{"formula": "Ag2HgGeSe3S", "sg": "Cm", "xc": "HSE06", "calculated band gap [eV]": 0.83}
{"formula": "monoclinic Cu2 Ge1 S1 Te3 Zn1", "sg": "Cm, #8", "xc": "HSE06", "calculated band gap [eV]": 0.49}